Calculated properties

Within LAK on r²SCAN+rVV10 geometries, 2H-MoS2 (P63/mmc) with Re on 12.5% of the Mo sites (2.3×10²¹ cm⁻³) (bulk layered crystal, periodic array of neutral dopants, at the undoped r2SCAN+rVV10 lattice, no spin-orbit coupling) (remark: not checked against measurements) is found to have a mean energy of the majority-spin Re d level in the conduction band (above the valence band edge) of 1.12 eV, a bottom of the majority-spin Re d level in the conduction band (above the valence band edge) of 0.560 eV, a top of the majority-spin Re d level in the conduction band (above the valence band edge) of 1.31 eV, a filling of the majority-spin Re d level in the conduction band of 42 % and a share on Re of the majority-spin Re d level in the conduction band of 33 %.